GGA-PBEsol gives Ca4Mg in P-421c, #114 a formation enthalpy of 0.05 eV atom⁻¹.
GGA-PBEsol gives Cd replacing Cu (Cd_{Cu}) in Ni3Cu in C2/m, #12 (1-in-9 replacement) (remark: doubtful) a total spin magnetic moment of the cell of 14.17 μ_B.
r²SCAN predicts that ZrTi2Co6P6 in Fmmm, #69 has a theoretical band gap of 0.00 eV.
HSE gives In4AlN5 in Cm, #8 a unit-cell parameter a of 11.39 Å, a b-axis lattice constant of 3.424 Å, a c-axis length of 8.424 Å, a mass per unit volume of 6.461 g/cc, a mean nearest-neighbor separation of 2.049 Å and an angle between the a and c axes of the conventional cell of 119.5 °.
optB88-vdW gives a neutral S monovacancy (V_{S}) (9-fold site) in Bi2OS2 in Cmc21, #36 (30-atom supercell, referenced to the pure elements) (remark: doubtful: it includes the strain energy of another functional's geometry) a ΔEf of 2.31 eV.
HSE gives YScIrNi in F-43m an average DOS within approximately ±0.2 eV of the Fermi level of 0.428 states/eV per atom and an avg. Fermi velocity vF of 7.361 10⁵ m/s.
LDA gives neutral antisite Co on the Si sublattice (Co_{Si}) in YCo2Si2 in I4/mmm, #139 (25-site supercell) an average DOS within approximately ±0.4 eV of the Fermi level of 0.701 states/eV per atom.
LAK gives rock-salt LaTe an average DOS within approximately ±0.4 eV of the Fermi level of 0.617 states/eV per atom.
LDA gives a (001) film of WCr (approximately 12 Å thick, with V on the outermost W sites) a work function φ of 3.87 eV.
HSE gives HfTiSi (1 0 1) in P4/nmm, #129 (t_film = 9.9 Å) (remark: doubtful: it includes the strain energy of another functional's geometry) a surface formation energy of 2.72 J/m2.
GGA-PBEsol predicts that layered LiRhO2 (11-20) in R-3m, #166 (t_film = 4.6 Å) has a theoretical band gap of 0.00 eV.
HSEsol gives Sr2ScO3Cl (1 0 0) in P4/nmm, #129 (t_film = 10.2 Å) an IP of 5.32 eV.
HISS predicts that In2GaAlTe4 (1 0 0) in C2, #5 (t_film = 10.5 Å) (remark: doubtful: the cells may differ in a second way, such as a distortion that only some of them made, so their differences needn't come from the stated change) has a theoretical direct gap Eg,dir of 0.997 eV.
HSE predicts that neutral antisite Cu on the La sublattice (Cu_{La}) in La2Ir3CuAl4 in C222, #21 (30-atom supercell, referenced to the pure elements) (remark: doubtful: it includes the strain energy of another functional's geometry) has a ΔEf of 3.34 eV.
r²SCAN gives Nb2Mo3 in P4/mmm, #123 an average DOS within approximately ±0.4 eV of the Fermi level of 0.586 states/eV per atom.
LDA gives Sn6GaGe8C3 in P1, #1 (middle pair) (remark: doubtful: it includes the strain energy of another functional's geometry) a pair binding energy (negative = bound) of 0.002 eV.
HISS predicts that a (110) film of SrCaAuAg (approximately 8 Å thick, with Hg on the outermost Ag sites) has a work function φ of 2.85 eV.
PET-OMat-S (machine-learned potential) predicts that Ta5Mo2 (0 0 1) in C2/m, #12 (t_film = 21.5 Å) has a surface formation energy of 2.83 J/m2.
r2SCAN+D3(BJ)-ATM gives Bi replacing Te (Bi_{Te}) in Cd3SSeTe in Cc, #9 (1-in-6 replacement) (remark: doubtful) a theoretical largest spacing between adjacent energy levels near the Fermi level of 0.306 eV.
r²SCAN gives Te replacing As (Te_{As}) in luzonite (Cu3AsS4) (1-in-5 replacement) a unit-cell parameter a of 5.291 Å, a c-axis length of 10.57 Å, a ⟨dNN⟩ (dopant site, 4-fold coordination) of 2.546 Å and a change in average atomic volume of 2.050 %.
PET-OMat-S (machine-learned potential) predicts that BaSrAgBi in F-43m, #216 has a volume of 35.9 Å^3/atom.
r2SCAN+D3(BJ)-ATM predicts that Ba5Bi2O2 (1 1 0) in C2/m, #12 (t_film = 10.3 Å) has a CBM depth below vacuum of 2.57 eV.
GGA-PBEsol gives In replacing Sr (In_{Sr}) in SrTa2O6 in Pnma, #62 (1-in-4 replacement) (remark: doubtful: two programs disagree under PBEsol) a total spin magnetic moment of the cell of 0.167 μ_B and a largest local spin magnetic moment μ_spin of 0.050 μ_B.
HSE gives Mg5Pt3 (1 0 1) in I4/mcm, #140 (t_film = 4.7 Å) (remark: doubtful) an average DOS within approximately ±0.2 eV of the Fermi level of 0.316 states/eV per atom.